DFT results

With optB88-vdW//rev-vdW-DF2, we obtain for BHF2* on Ru(0001) (remark: the same calculation in rev-vdW-DF2 missed its lab check) an E_ads (negative if bound) of -0.91 eV and a ΔEf (vs. HF(g), BH3(g), H2(g)) of -3.91 eV. Calculations on NMe3 adsorbed on β-Si3N4(0001) with 6.0 F and 6.0 NH per nm² (undissociated, 0.67 molecules/nm²) with rev-vdW-DF2//r²SCAN+rVV10 (remark: not checked against measurements) yield an adsorption energy E_ads (negative = exothermic) of -0.46 eV. With HSE06-D3//r²SCAN+rVV10, we obtain for Hf(NEtMe)4 adsorbed on Si(100)-(2×1), with one NH2 and one H on each dimer, and every NH2 on the same side of the row (undissociated, 0.42 molecules/nm²) (remark: not checked against measurements) an adsorption energy E_ads (negative = exothermic) of -0.97 eV. With rev-vdW-DF2//r²SCAN+rVV10, we obtain for adsorbed OCH3 on hydroxylated alpha-Al2O3(0001), 15.3 bridging OH/nm² (undissociated, 0.73 molecules/nm²) (remark: not checked against measurements) an adsorption energy E_ads (negative = exothermic) of -0.60 eV.